Simulation summary

Co2VSn (space group Fm-3m), (111) surface, ending in V over Co by DFT-r2SCAN -> E_vac − E_F 4.15 eV
SbTe₂Se₆ (space group C2/m), (40-1) face, Se termination above Te, Se, Se and Sb by r2SCAN+rVV10 -> E_vac − E_F 5.21 eV